Simulation summary

Formula & Space group & Functional & Result \\
\hline
cubic LiPmPtSn & F$\bar{4}$3m, cubic & r2SCAN & tin 5p occupation number per atom 3.1; centre of gravity of the occupied Sn 5p states with respect to the top of the valence band -2.47 eV \\
rhombohedral Sc$_{4}$IrPd$_{2}$ & R$\bar{3}$m, rhombohedral & r2SCAN & scandium 3d occupation number per atom 1.8; occupied Sc 3d band centre relative to E$_{F}$ -2.21 eV; iridium 5d occupation number per atom 8.1; occupied Ir 5d band centre relative to E$_{F}$ -2.93 eV; palladium 4d occupation number per atom 9.2; occupied Pd 4d band centre relative to E$_{F}$ -3.90 eV \\
hexagonal Ba$_{3}$YTc$_{2}$O$_{9}$ & P6$_{3}$/mmc, hexagonal & r2SCAN & barium 5p occupation number per atom 5.9; occupied Ba 5p band centre relative to E$_{F}$ -12.22 eV; yttrium 4d occupation number per atom 1.3; occupied Y 4d band centre relative to E$_{F}$ -3.90 eV; technetium 4d occupation number per atom 4.7; occupied Tc 4d band centre relative to E$_{F}$ -4.17 eV \\
triclinic In$_{12}$Ga$_{6}$Bi & P$\bar{1}$, triclinic & r2SCAN & gallium 4p occupation number per atom 2.0; occupied Ga 4p band centre relative to E$_{F}$ -3.49 eV; bismuth 6s occupation number per atom 1.7; occupied Bi 6s band centre relative to E$_{F}$ -10.73 eV; bismuth 6p occupation number per atom 3.1; occupied Bi 6p band centre relative to E$_{F}$ -2.66 eV \\
orthorhombic Y$_{5}$In$_{2}$Ga$_{2}$ & Cmce, orthorhombic & r2SCAN & gallium 4s occupation number per atom 1.1; occupied Ga 4s band centre relative to E$_{F}$ -6.24 eV; gallium 4p occupation number per atom 2.6; occupied Ga 4p band centre relative to E$_{F}$ -1.63 eV \\
U2Ir2Sn & P4/mbm & r2SCAN & uranium 6d occupation number per atom 2.8; occupied U 6d band centre relative to E$_{F}$ -3.33 eV; uranium 5f occupation number per atom 2.9; occupied U 5f band centre relative to E$_{F}$ -0.99 eV; iridium 5d occupation number per atom 7.8; occupied Ir 5d band centre relative to E$_{F}$ -3.16 eV \\
Mn6CoIr & Amm2 & r2SCAN & manganese 3d occupation number per atom 5.6; occupied Mn 3d band centre relative to E$_{F}$ -3.20 eV; cobalt 3d occupation number per atom 7.9; occupied Co 3d band centre relative to E$_{F}$ -2.08 eV; iridium 5d occupation number per atom 8.2; occupied Ir 5d band centre relative to E$_{F}$ -3.29 eV \\
orthorhombic ScNi$_{5}$P$_{2}$ & Immm, orthorhombic & r2SCAN & scandium 3d occupation number per atom 1.9; occupied Sc 3d band centre relative to E$_{F}$ -2.69 eV; nickel 3d occupation number per atom 8.8; occupied Ni 3d band centre relative to E$_{F}$ -2.39 eV; phosphorus 3p occupation number per atom 3.9; occupied P 3p band centre relative to E$_{F}$ -5.64 eV \\
C14H14INO & P21 & r2SCAN+rVV10 & carbon 2p occupation number per atom 2.8; centre of gravity of the occupied C 2p states with respect to the top of the valence band -5.11 eV; hydrogen 1s occupation number per atom 0.7; centre of gravity of the occupied H 1s states with respect to the top of the valence band -5.89 eV; oxygen 2p occupation number per atom 4.6; centre of gravity of the occupied O 2p states with respect to the top of the valence band -4.45 eV \\
Tl3BiSc2Se6 & C2/m & r2SCAN+rVV10 & scandium 3d occupation number per atom 1.6; selenium 4p occupation number per atom 4.7; centre of gravity of the occupied Se 4p states with respect to the top of the valence band -2.91 eV \\
orthorhombic ScZr$_{2}$Cu$_{3}$ & Cmmm, orthorhombic & r2SCAN & scandium 3d occupation number per atom 1.9; occupied Sc 3d band centre relative to E$_{F}$ -2.03 eV; zirconium 4d occupation number per atom 3.3; occupied Zr 4d band centre relative to E$_{F}$ -1.95 eV; copper 3d occupation number per atom 9.6; occupied Cu 3d band centre relative to E$_{F}$ -3.38 eV \\
Ba3SrPt2 & C2/m & r2SCAN+rVV10 & barium 5p occupation number per atom 6.0; occupied Ba 5p band centre relative to E$_{F}$ -14.07 eV; platinum 5d occupation number per atom 9.5; occupied Pt 5d band centre relative to E$_{F}$ -2.94 eV \\
trigonal Rb$_{3}$TlV$_{2}$O$_{8}$ & P$\bar{3}$m1, trigonal & r2SCAN & rubidium 4p occupation number per atom 6.0; centre of gravity of the occupied Rb 4p states with respect to the top of the valence band -8.53 eV; thallium 6s occupation number per atom 0.7; centre of gravity of the occupied Tl 6s states with respect to the top of the valence band -5.57 eV; thallium 6p occupation number per atom 0.7; centre of gravity of the occupied Tl 6p states with respect to the top of the valence band -3.30 eV \\
tetragonal MgTi$_{2}$NiIr$_{2}$Al$_{2}$ & P$\bar{4}$m2, tetragonal & r2SCAN & titanium 3d occupation number per atom 3.0; centre of gravity of the occupied Ti 3d states with respect to the top of the valence band -2.27 eV; nickel 3d occupation number per atom 8.8; centre of gravity of the occupied Ni 3d states with respect to the top of the valence band -2.61 eV; iridium 5d occupation number per atom 8.1; centre of gravity of the occupied Ir 5d states with respect to the top of the valence band -3.39 eV \\
Ir3PtGa4 & P4/mmm & r2SCAN & gallium 4p occupation number per atom 2.1; occupied Ga 4p band centre relative to E$_{F}$ -5.31 eV \\
tetragonal Pd$_{12}$Sn$_{3}$Si & P4/mmm, tetragonal & r2SCAN & palladium 4d occupation number per atom 9.3; occupied Pd 4d band centre relative to E$_{F}$ -2.75 eV; tin 5s occupation number per atom 1.4; occupied Sn 5s band centre relative to E$_{F}$ -7.43 eV; tin 5p occupation number per atom 2.4; occupied Sn 5p band centre relative to E$_{F}$ -4.20 eV \\
tetragonal CuAuTe$_{2}$ & I$\bar{4}$2d, tetragonal & r2SCAN+rVV10 & copper 3d occupation number per atom 9.7; occupied Cu 3d band centre relative to E$_{F}$ -2.86 eV; gold 5d occupation number per atom 9.6; occupied Au 5d band centre relative to E$_{F}$ -4.35 eV; tellurium 5s occupation number per atom 1.8; occupied Te 5s band centre relative to E$_{F}$ -11.56 eV \\
monoclinic C$_{5}$H$_{12}$ClNO$_{2}$ & P2$_{1}$, monoclinic & r2SCAN+rVV10 & carbon 2p occupation number per atom 2.8; centre of gravity of the occupied C 2p states with respect to the top of the valence band -3.88 eV; hydrogen 1s occupation number per atom 0.6; centre of gravity of the occupied H 1s states with respect to the top of the valence band -4.76 eV; oxygen 2p occupation number per atom 4.6; centre of gravity of the occupied O 2p states with respect to the top of the valence band -3.37 eV \\
rhombohedral Co$_{2}$Sb$_{3}$ & R$\bar{3}$c, rhombohedral & r2SCAN & cobalt 3d occupation number per atom 8.1; occupied Co 3d band centre relative to E$_{F}$ -1.83 eV; antimony 5s occupation number per atom 1.7; occupied Sb 5s band centre relative to E$_{F}$ -9.61 eV; antimony 5p occupation number per atom 3.3; occupied Sb 5p band centre relative to E$_{F}$ -3.53 eV \\
tetragonal Tl$_{5}$AuCl$_{4}$ & I4/m, tetragonal & r2SCAN+rVV10 & thallium 6s occupation number per atom 1.9; centre of gravity of the occupied Tl 6s states with respect to the top of the valence band -4.75 eV; thallium 6p occupation number per atom 0.9; gold 5d occupation number per atom 9.7; centre of gravity of the occupied Au 5d states with respect to the top of the valence band -3.54 eV; chlorine 3p occupation number per atom 5.4 \\
triclinic PtRhF$_{6}$ & P$\bar{1}$, triclinic & r2SCAN & platinum 5d occupation number per atom 7.8; centre of gravity of the occupied Pt 5d states with respect to the top of the valence band -3.16 eV; rhodium 4d occupation number per atom 7.0; centre of gravity of the occupied Rh 4d states with respect to the top of the valence band -2.50 eV; fluorine 2p occupation number per atom 5.5; centre of gravity of the occupied F 2p states with respect to the top of the valence band -5.26 eV \\
La3NiPt & C2/m & r2SCAN & platinum 5d occupation number per atom 8.9; occupied Pt 5d band centre relative to E$_{F}$ -3.57 eV \\
orthorhombic Cs$_{2}$PdTeS & Imm2, orthorhombic & r2SCAN+rVV10 & tellurium 5p occupation number per atom 4.7; centre of gravity of the occupied Te 5p states with respect to the top of the valence band -2.01 eV; sulfur 3p occupation number per atom 5.0; centre of gravity of the occupied S 3p states with respect to the top of the valence band -2.15 eV \\
rhombohedral LaAu$_{3}$Ga$_{7}$ & R$\bar{3}$c, rhombohedral & r2SCAN & lanthanum 5d occupation number per atom 2.3; occupied La 5d band centre relative to E$_{F}$ -2.80 eV; lanthanum 4f occupation number per atom 0.2; occupied La 4f band centre relative to E$_{F}$ -2.04 eV; gold 5d occupation number per atom 9.4; occupied Au 5d band centre relative to E$_{F}$ -5.58 eV \\
orthorhombic YPaS$_{3}$ & Pnma, orthorhombic & r2SCAN & yttrium 4d occupation number per atom 1.8; protactinium 6d occupation number per atom 2.5; protactinium 5f occupation number per atom 1.9; occupied Pa 5f band centre relative to E$_{F}$ -1.22 eV; sulfur 3p occupation number per atom 4.5; occupied S 3p band centre relative to E$_{F}$ -4.28 eV \\
monoclinic Ba$_{2}$Cu$_{2}$ZrSe$_{5}$ & C2/m, monoclinic & r2SCAN+rVV10 & barium 5p occupation number per atom 6.0; centre of gravity of the occupied Ba 5p states with respect to the top of the valence band -13.24 eV; copper 3d occupation number per atom 9.7; centre of gravity of the occupied Cu 3d states with respect to the top of the valence band -2.34 eV; zirconium 4d occupation number per atom 2.7; selenium 4p occupation number per atom 5.0 \\
monoclinic Sr$_{2}$PdSn$_{3}$ & Cm, monoclinic & r2SCAN & palladium 4d occupation number per atom 9.5; occupied Pd 4d band centre relative to E$_{F}$ -3.00 eV; tin 5s occupation number per atom 1.6; occupied Sn 5s band centre relative to E$_{F}$ -7.48 eV; tin 5p occupation number per atom 3.1; occupied Sn 5p band centre relative to E$_{F}$ -2.63 eV \\
K4LaAc3Se8 & R-3m & r2SCAN+rVV10 & actinium 5f occupation number per atom 0.4; centre of gravity of the occupied Ac 5f states with respect to the top of the valence band -1.59 eV; selenium 4p occupation number per atom 4.8; centre of gravity of the occupied Se 4p states with respect to the top of the valence band -0.92 eV \\
tetragonal CuAu$_{3}$ & I4/mmm, tetragonal & r2SCAN & copper 3d occupation number per atom 9.8; occupied Cu 3d band centre relative to E$_{F}$ -2.30 eV; gold 5d occupation number per atom 9.8; occupied Au 5d band centre relative to E$_{F}$ -4.58 eV \\
Mg2Ga2Te5 & P-3m1 & r2SCAN+rVV10 & gallium 4s occupation number per atom 1.2; centre of gravity of the occupied Ga 4s states with respect to the top of the valence band -7.36 eV; gallium 4p occupation number per atom 1.8; tellurium 5s occupation number per atom 1.8; centre of gravity of the occupied Te 5s states with respect to the top of the valence band -11.07 eV; tellurium 5p occupation number per atom 4.7 \\
monoclinic C$_{14}$H$_{12}$N$_{2}$O$_{3}$ & Cc, monoclinic & r2SCAN+rVV10 & nitrogen 2p occupation number per atom 3.2; centre of gravity of the occupied N 2p states with respect to the top of the valence band -4.14 eV \\
rhombohedral CaHfAs$_{2}$ & R$\bar{3}$m, rhombohedral & r2SCAN & hafnium 5d occupation number per atom 2.7; arsenic 4s occupation number per atom 1.6; occupied As 4s band centre relative to E$_{F}$ -10.71 eV; arsenic 4p occupation number per atom 4.3; occupied As 4p band centre relative to E$_{F}$ -2.62 eV \\